We ran rSCAN on W substituting for Ta in Ba2BiTaO6 [R-3] (1 in 4) and found that its total spin moment per cell is 1 μB and its largest on-site spin moment is 0.699 μB.

We ran LDA on Zn substituting for Al in AgAlSe2O8 [C2/m] (1 in 4) and found that its total spin moment per cell is 0.998 μB and its largest on-site spin moment is 0.168 μB.

When K substituting for Ba (10-fold site) in Ba2V3O9 [P21] (1 in 4) is calculated with PBEsol, the total spin moment per cell is 1 μB and the largest on-site spin moment is 0.380 μB.

We ran r2SCAN+D3(BJ)-ATM on a neutral arsenic vacancy (site 1 of 4) in rhombohedral GaAl$_7$As$_4$Sb$_4$ [R3m, #160] (48 atoms per supercell) and found that its total spin moment per cell is 1 μB and its largest on-site spin moment is 0.125 μB.